Formula  Symmetry  Case  Functional  Remark  Result
amorphous HfO$_2$ surface with an OH density of 6.7 nm⁻²  -  reaction O-H* + Hf(NEtMe)4 → O-Hf(NEtMe)3* + HNEtMe (Hf(NEtMe)4 = tetrakis(ethylmethylamido)hafnium) at a full inhibitor layer of acetic acid (bound by AcOH + OH* → C2H3O2* + H2O; 6.7 per nm²), less one molecule per cell,, 1.19 nm² of surface per supercell  rev-vdW-DF2//r²SCAN+rVV10  not checked against measurements; a surface atom is drawn up, over an unknown barrier; one patch of a glass that a learned potential made  adsorbed-product state energy with respect to the isolated reactants -0.34 eV
wurtzite-structure Al$_{0.83}$Sc$_{0.17}$N with 2.08% of its cation sites occupied by La  -  zero pressure, single Al$_{39}$Sc$_8$LaN$_{48}$ SQS realization, lowest switching path found with all atoms free to move independently, 48 f.u.  DFT (PBEsol)  not checked against measurements  polarisation switching barrier 71.3 meV per formula unit
stepped (000-1) surface of 4H-SiC (bilayer step height), all other surface sites capped by H  -  reaction SiH4(g) → SiH3* + H* (dissociative adsorption) at two neighbouring atoms of a step's edge (bare Si and bare Si), slab model with a 2.62 nm² lateral cell  transition-state theory on RPBE//r²SCAN+rVV10  r2SCAN+rVV10 missed its lab check on barriers; a barrierless path may exist; a spin crossing wasn't calculated; a structure isn't fully relaxed; its electronic state is in doubt  base-10 logarithm of the per-site rate (s⁻¹, per free site) of barrier crossing from the gas at 1 Torr and 1100 °C 2.5; base-10 logarithm of the per-site rate (s⁻¹, per free site) of barrier crossing from the gas at 1 Torr and 1350 °C 2.7; base-10 logarithm of the per-site rate (s⁻¹, per free site) of barrier crossing from the gas at 1 Torr and 1600 °C 2.9
β-silicon nitride  -  B in an interstitial position  r²SCAN with HSE06 band edges  a lower state may be missing; the guest may have taken a host atom's site  E$_{ZPL}$ (hole capture, initial charge 0) 3.46 eV; d$_{FC}$ (hole capture, initial charge state 0) 1.02 eV; average phonon energy for hole capture in charge state 0 57 meV; S (Huang–Rhys, lower bound) for h⁺ capture at q = 0 17.9; classical hole capture barrier (q = 0) 1.45 eV; emission bandwidth at room temperature for hole capture by a center of charge 0 0.63 eV
reactant-complex minimum on the gas-phase potential energy surface for the oxidative addition RhCl(PF3)2 + CH3CH2I → Rh(C2H5)ClI(PF3)2  -  singlet  ωB97X-D3(BJ)  -  ΔS(298 K, 1 bar) relative to separated reactants -176.8 J/(mol K); sum of Hirshfeld charges on the atoms of the first reactant -0.24 e
monoclinic IGZO  P2/m, monoclinic  gallium–oxygen divacancy, cation-ordered structure, O site coordinated by 2 Ga + 2 Zn, average distance 2.03 Å, total magnetic moment 1 μB for q = +2 and 2 μB for q = +1, metastable configuration for q = +1  DD-r²SCAN  one charge is never the lowest (negative U); from an extrapolated curve; such barriers missed their lab check, and real ones can be far lower  classical electron trapping barrier from configuration-coordinate potential energy curves, defect charge +2 before capture 0.11 eV; nonradiative electron capture barrier in the Marcus approximation, charge state +2 before capture 0.14 eV; nonradiative hole capture barrier in the Marcus approximation, charge state +1 before capture 1.00 eV
bare NiAl(110)  -  surface Al atom (bonded to 6 Ni and 2 Al, and to Ga of the adsorbate; 0.2 Å above the adsorbate-free surface's top heavy atom) beside intact adsorbed GaEt3, coverage 1.08 per nm²  PBEsol ΔSCF on r²SCAN+rVV10 geometries  its lab check passed, but had no case like this; at best metastable, as a reacted form is lower  binding energy offset of the aluminum 2p3/2 photoemission peak from the substrate's own peak 0.38 eV
isolated neutral H–Cs diatomic system  -  lowest electronic state found, classical scattering, repulsive part of the potential, Cs projectile on a stationary H target, lab-frame energy  scalar-relativistic r²SCAN  not checked against measurements  S$_n$(E = 13285 eV) 278 eV Å²; S$_n$(E = 39855 eV) 370 eV Å²; S$_n$(E = 132851 eV) 440 eV Å²; S$_n$(E = 398552 eV) 426 eV Å²
amorphous indium gallium oxide with an atomic In:Ga ratio of 1:1  -  Ga atom (bonded to 4 O; 3.72 Å from the defect) at an O vacancy holding one H (charge +1; as H on metal; the missing O was bonded to 3 In and 1 Ga; nearest metals Ga at 1.8 Å, In at 2.3 Å, In at 2.4 Å, Ga at 3.2 Å and In at 3.3 Å)  LAK on r²SCAN geometries  such values missed their lab check; a learned potential made the glass  NQCC C_Q for Ga-71 9.3 MHz
polar orthorhombic (Pca21) Hf0.5Zr0.5O2 with Sr on 3.12% of the cation sites and compensating vacancies on 1.56% of the O sites  -  (001) film at -3% biaxial strain, one quasi-random Zr16Hf15SrO63 cell, single domain, axis 1 the long one and 3 along the polarization as counted from fluorite  r²SCAN+rVV10  functionals disagree widely  piezoelectric tensor component e33 at fixed internal coordinates 0.65 C/m2; internal-strain contribution to the piezoelectric constant e33 -1.33 C/m2
transition state of the gas-phase reaction RuO4 + B(OH)(OSiH3)2 → RuO3(OB(OSiH3)2)(OH)  -  singlet path; second reactant: a molecular model of boron's hydroxyl; surface modeled: silica  ωB97X-D3(BJ)  -  magnitude of ν$_{imag}$ 1027 cm^-1; sum of Hirshfeld charges on the atoms of the first reactant 0.15 e
wurtzite zinc oxide  P6$_3$mc, hexagonal  Cd replacing Zn, defect charge q = 0, n$_{def}$ = 1 × 10^20 cm^-3, orientation-averaged  HSE06 (partly with r²SCAN force constants) + T-matrix and Boltzmann transport  the same calculation in r2SCAN missed its lab check  LTC at room temperature with a 20 nm boundary MFP 9.70 W m-1 K-1; LTC at room temperature with a 100 nm boundary MFP 17.6 W m-1 K-1; LTC at room temperature with a 1000 nm boundary MFP 27.6 W m-1 K-1
Ta(CH$_3$O)$_3$(NH$_3$) on N-terminated ε-TaN(10-11)  -  -  RPBE//rev-vdW-DF2  the same calculation in rev-vdW-DF2 missed its lab check  formation energy (reference states: Ta(s), CH$_4$(g), H$_2$O(g), NH$_3$(g), H$_2$(g)) 0.25 eV
amorphous oxide with a metal composition of In:Ga:Zn = 1:1:4  -  In atom (neighbours O at 2.15, 2.16, 2.18, 2.23, 2.24 and 2.38 Å; nearest metal Ga at 3.04 Å; 5.19 Å from the defect) at an O vacancy (charge +1; the missing O was bonded to 1 In, 1 Ga and 1 Zn; nearest metals In at 1.9 Å, Zn at 2.2 Å, Ga at 2.8 Å, Zn at 3.1 Å and Zn at 3.3 Å)  r2SCAN meta-GGA  not checked against measurements; a learned potential made the glass; it may ionize in a larger cell; this method's Ga and In couplings were 30 to 70% too small in two measured radicals; the isotropic part lacks core polarization; this form is never the stable one in HSE06  isotropic hyperfine interaction with the indium-115 nucleus 151 MHz; weakest principal hyperfine coupling to the indium-115 nucleus 149 MHz; ¹¹⁵In A-tensor principal value (middle by absolute value) 150 MHz; principal ¹¹⁵In hyperfine coupling constant of greatest magnitude 153 MHz
WF$_3$Cl$_2$⁺ formation from gas-phase WF$_4$Cl$_2$ (e⁻ + WF$_4$Cl$_2$ → WF$_3$Cl$_2$⁺ + F + 2e⁻)  -  -  ωB97M-V//ωB97X-D3(BJ)  not checked against measurements  thermodynamic threshold energy at 0 K 13.14 eV
cubic yttrium oxide  Ia-3, cubic  Se replacing O  DD-RSH-CAM  an unsure finite-size correction; the carriers may be the host's own; a charge may not be stable; the host's gap may be too wide  charge-state transition level (+4/+6) referenced to the VBM 1.81 eV; charge-state transition level (+4/+6) under the CBM 5.27 eV